Sc₄AsSe₄ (space group C2/m, monoclinic) by rVV10 (remark: doubtful: it includes the strain energy of another functional's geometry) -> ΔHf -1.61 eV/atom
ScSbSe₃, sheet, +0.8% in-plane biaxial strain by PBEsol (remark: doubtful) -> ionisation energy 6.22 eV